Simulation summary

compound, space group, system, functional, remark, result
CaSb₂O₄, C2/m, "isolated sheet, number of layers: 1", DFT-LDA, -, electron affinity (EA) 2.4 eV
W, Im-3m, "palladium at a substitutional site, substitution level 1/32", HSE06 hybrid DFT, doubtful, ΔE_sub 1.5 eV
hafnium iron germanide HfFeGe, I4/mmm, -, PET-OMat-S (machine-learned potential), -, V/N 16 Å³ per atom
Nb-W-Al compound Nb₅W₄Al, P4/mmm, "(101) surface, 6.4 Å thin film", HSE06 hybrid DFT, -, DOS within ~0.2 eV of EF 0.678 states/eV per atom
barium gold tin arsenide Ba₂Au₂SnAs, P-6m2, "neutral barium-site vacancy, 24-atom supercell, elemental reference states", WC, doubtful: it includes the strain energy of another functional's geometry, formation energy 4.4 eV
cesium sodium manganese hydride Cs₂NaMnH₆, P-3m1, "(11-20) surface, 12.4 Å thin film", r2SCAN+rVV10, -, valence band maximum below the vacuum level 1.8 eV
chalcopyrite ZnSnAs₂, -, "scandium at the tin position, substitution level 1/10", MACE-MPA-0 (machine-learned potential), -, ΔE_sub -0.9 eV
manganese rhodium telluride MnRhTe, -, "(110)-cut slab, around 11 Å in thickness, indices relative to the ordered structure's axes, outermost Mn exchanged for Cd", r2SCAN meta-GGA, -, net magnetization 0.8 μ_B/atom
Al₂Te₂ClI, Cm, "mercury at the aluminum position (next to 1 Cl), substitution level 1/12", RS-DDH, -, theoretical largest Eg near the Fermi energy 1.755 eV; net spin magnetisation per cell 1 μB; maximum spin magnetic moment on a single atom 0.424 μB
strontium cadmium oxide Sr₂CdO₃, Immm, "neutral fluorine in an interstitial position, calculated in a cell of 30 atoms", r2SCAN+D4, -, net spin magnetisation per cell 1 μB; maximum spin magnetic moment on a single atom 0.404 μB
(001)-oriented Mg₂GeO₄ surface, Fddd, 13.5 Å thin film, rev-vdW-DF2, -, electron affinity (EA) 4.0 eV
(110)-oriented AuGeP₂ surface, I-42d, 9.8 Å thin film, DFT (PBEsol), -, surface formation energy 0.6 J/m^2
Y-Rh-Au compound Y₅RhAu₄, P4/mmm, "neutral yttrium-site vacancy (site 2 of 3), calculated in a cell of 40 atoms", HSE06 hybrid DFT, -, DOS within ~0.4 eV of EF 0.521 states/eV per atom
V-W compound VW, Fd-3m, "neutral antisite vanadium on the tungsten sublattice, calculated in a cell of 32 atoms", r2SCAN meta-GGA, -, DOS within ~0.4 eV of EF 1.012 states/eV per atom
Ca-Ir-In compound Ca₂Ir₂In, P4/mbm, -, r2SCAN meta-GGA, -, DOS within ~0.2 eV of EF 0.245 states/eV per atom
Ir-Rh compound Ir₄Rh₃, I4/mmm, -, vdW-DF2, -, theoretical E_gap 0.0 eV